Within TASK, D022 Al3Ti (D0_22 structure) (remark: not checked against measurements) is found to have a spin-summed Fermi surface area of 21.3 Å⁻², an average carrier speed at the Fermi level of 6.11 ×10⁵ m/s and a density of states at the Fermi level of 0.368 states/(eV atom).

Within optB88-vdW//rev-vdW-DF2, the (10-11) surface of NbSi2 (P6422) (outer planes as cut: Nb/NbSi/Si/Si at depths of 0.0/0.6/1.1/1.7 Å) (remark: not checked against measurements) is found to have a specific surface energy (at mid-range chemical potentials) of 2.76 J/m^2.

Within ωB97M-V//r2SCAN+rVV10, the reaction O-H* + Ru(PhEt)(Et-chd) → O-Ru(PhEt)(Et-chd·H)* (Ru(PhEt)(Et-chd) = (1-ethyl-1,4-cyclohexadiene)(ethylbenzene)ruthenium) at a full inhibitor layer of (dimethylamino)trimethylsilane (bound by SiMe3(NMe2) + H* → SiC3H9* + C2H7N; 2.8 per nm²), less one molecule per cell, on amorphous SiO2 with 4.1 OH/nm² (1.45 nm² surface unit cell) (remark: not checked against measurements; one patch of a glass that a learned potential made; the slab has a lower form) is found to have a ΔE_rxn (separated reactants → adsorbed products) of -0.30 eV.

Within r2SCAN, a Ga atom (neighbours O at 1.82, 1.86 and 1.90 Å; nearest metal In at 3.02 Å; 1.74 Å from the defect) with the most spin in its sphere at an O vacancy (charge +1; the missing O was bonded to 1 In, 1 Ga and 1 Zn; nearest metals Ga at 1.7 Å, In at 2.1 Å, Zn at 2.4 Å, In at 3.5 Å and In at 3.5 Å) in a-InGaZnO (In:Ga:Zn = 1:1:4) (remark: not checked against measurements; a learned potential made the glass; it may ionize in a larger cell; this method's Ga and In couplings were 30 to 70% too small in two measured radicals; the isotropic part lacks core polarization; this form is never the stable one in HSE06) is found to have a ⁶⁹Ga isotropic hyperfine coupling constant of 1690 MHz, a ⁶⁹Ga hyperfine tensor principal component with the smallest absolute value of 1633 MHz, an intermediate-magnitude principal value of the ⁶⁹Ga hyperfine tensor of 1640 MHz and a gallium-69 principal hyperfine parameter A of largest magnitude of 1797 MHz.

the first transition state in the aqueous cleavage of the Si-O bond of Si(OH)F2-OSiH3 (a cluster model of SiO2) by F⁻ with NH4⁺ (3 further explicit waters, etchant at 1 mol/L, its parts already together, associative path; at this point: Si-F forms) was studied in ωB97M-V/SMD//B3LYP-D4, where its Wiberg bond index of the Si–O bond to the leaving group equals 0.74, its intrinsic atomic orbital (IAO) charge on the Si center equals 2.01 e, its intrinsic atomic orbital (IAO) charge of the departing oxygen equals -1.02 e and its Wiberg index of the developing Si···F bond equals 0.19.

Within RPBE//rev-vdW-DF2, cubic Nb4C3 (Pm-3m, No. 221) (remark: not checked against measurements; has imaginary modes) is found to have a G_f at 200 °C (harmonic phonon calculation) of -0.439 eV per atom, a G_f at 300 °C (harmonic phonon calculation) of -0.439 eV per atom and a G_f at 400 °C (harmonic phonon calculation) of -0.440 eV per atom.

cyclopentadiene adsorbed on Ir(211) was studied in RPBE//rev-vdW-DF2 (remark: the same calculation in rev-vdW-DF2 missed its lab check on binding energies), where its ΔG of adsorption at 200 °C and a pressure of 10 Pa, harmonic adsorbate model equals -0.69 eV, its ΔG of adsorption at 300 °C and a pressure of 10 Pa, harmonic adsorbate model equals -0.41 eV and its ΔG of adsorption at 400 °C and a pressure of 10 Pa, harmonic adsorbate model equals -0.13 eV.

Within r2SCAN with HSE06 band edges, an interstitial magnesium atom in Si (remark: a lower state may be missing; a further charge may be stable) is found to have a maximum stable charge state, q_max of 2 e and a q_min (lowest stable charge state) of 0.00 e.

Within r2SCAN, Ag-for-Ru substitution in amorphous Ru80P20 (mean across local environments, one per site) (remark: a learned potential made the glass) is found to have an Ag Bader charge of -0.03 e, a volume assigned to silver by Bader partitioning of the charge density of 14.5 Å^3, an on-site magnetic moment of Ag of 0.0 Bohr magnetons and a first-neighbour distance of the Ag atom of 2.51 Å.

W on Ta's site in amorphous Ta50Si20N30 (mean over sites) was studied in RPBE on r2SCAN geometries (remark: not checked against measurements; a learned potential made the glass), where its substitution energy with bulk W and bulk Ta as reference states equals 1.02 eV.

Within rev-vdW-DF2//r2SCAN+rVV10, the reaction Ru(tmm)(CO)3 → Ru(tmm)(CO)2* + CO* (Ru(tmm)(CO)3 = tricarbonyl(trimethylenemethane)ruthenium) at a full inhibitor layer of (dimethylamino)trimethylsilane (bound by SiMe3(NMe2) → SiC5H14N* + ½ H2; 1.9 per nm²), less one molecule per cell, on bare ruthenium(0001) (1.57 nm² surface unit cell) (remark: not checked against measurements) is found to have a ΔE_rxn (separated reactants → adsorbed products) of -2.98 eV.

Within r2SCAN+rVV10, ZrO2 in the monoclinic P21/c phase, Nb substituting on 12.5% of cation sites and N on 6.25% of anion sites (relaxed lattice parameters and positions (zero stress), one Zr28Nb4O60N4 SQS, no configurational averaging) (remark: not checked against measurements) is found to have a total energy difference with respect to the polar Pca2_1 polymorph of -44.7 meV per formula unit.

H transfer to the surface (Si3H8* → SiH3SiH2SiH2* + H*) on the Si-terminated (112) slab of tetragonal MoSi2 with a preadsorbed O layer of 12.1 atoms nm⁻² (1.24 nm² surface supercell) was studied in harmonic transition-state theory on rev-vdW-DF2 (remark: this method missed its lab check on clean surfaces' barriers; the surface itself rearranges; the layer has a lower arrangement that the search missed; may include a further rebuilding of the surface; the saddle is mainly another motion than the bond's breaking), where its log10 of the forward rate constant in s⁻¹ at 200 °C equals 4.1, its log10 of the forward rate constant in s⁻¹ at 300 °C equals 5.4, its log10 of the forward rate constant in s⁻¹ at 400 °C equals 6.4 and its log10 of the backward rate constant in site⁻¹ s⁻¹ at 300 °C and unit coverages equals 4.2.

interstitial F in amorphous In-Ga-Zn oxide (In:Ga:Zn = 2:1:3) (at a site where it rests at charge -1 as a fluoride ion, with F bonded to In at 2.15 Å, In at 2.17 Å, In at 2.62 Å, Fermi level at the conduction band minimum, against ½F2) was studied in DD-PBE0 (remark: a learned potential made the glass; not checked against measurements; one site in one model), where its formation energy in charge state -1 equals -3.79 eV.

Within HSE06, near-interfacial H_i defect in an a-SiO2/a-InGaZnO4 stack (distance to interface 2 = 4.0 Å, in a-InGaZnO4, CN(O) = 1 at q = +1, CN(Ga) = 1 at q = -1) (remark: one site in one model; its depth differs with its charge) is found to have an integrated spin density in charge state +1 of 0.00 Bohr magnetons, a length of the shortest bond formed by the H atom, with O, charge state +1 of 1.012 Å and a net atomic charge on the H atom from IAO population analysis, charge state +1 of 0.35 e.

Within transition-state theory on ωB97M-V//r2SCAN+rVV10, the reaction [C5HF6O2]* + MoO2Cl2 → Cl* + [C5HF6O2]MoO2Cl at a full inhibitor layer of hexafluoroacetylacetone (enol) (bound by Hhfac + OH* → C5HO2F6* + H2O; 2.7 per nm²), less one molecule per cell, on amorphous Al2O3 with 7.2 OH per nm² (1.11 nm² cell, gas at 10 Pa) (remark: not checked against measurements; from a constrained structure, not a true saddle; one patch of a glass that a learned potential made; the constraint may raise the top; the products lie above the transition state; the slab has a lower form; with estimated vibrations) is found to have a log10 of the surface reaction rate constant relative to the adsorbed state, k in s⁻¹, T = 400 °C of 4.1.